DFT results

SrCa2Mg6Sb6 (P-31m) | GGA-PBEsol | low-frequency dielectric constant 17